Simulation summary

tetragonal Rb$_{2}$TaSI$_{5}$ (I4mm) | OFR2 | volume: 38 Å³ per atom
Mn2Ge (P63/mmc) | DFT (LDA) | magnetic moment: 1.6 μB/atom